{"compound": "Ti5Si3O", "space_group": "P63/mcm", "method": "DFT (r2SCAN)", "resistivity at room temperature with current parallel to a [μΩ-cm]": 79, "ρ (I ∥ c) at room temperature [μΩ-cm]": 29}
{"compound": "ZnSiAsP", "space_group": "Cc", "method": "DFT (r2SCAN)", "highest polar LO phonon frequency [cm-1]": 495}
{"compound": "Zr2Pd2InBi", "space_group": "I-42d", "method": "HSE06+SOC", "300 K thermoelectric power (TEP) without doping [μV K⁻¹]": -298, "600 K thermoelectric power (TEP) without doping [μV K⁻¹]": -185, "900 K thermoelectric power (TEP) without doping [μV K⁻¹]": -147}
{"compound": "PtS4F", "space_group": "P-1", "method": "r2SCAN+SOC", "900 K thermoelectric power (TEP) without doping [μV K⁻¹]": 96}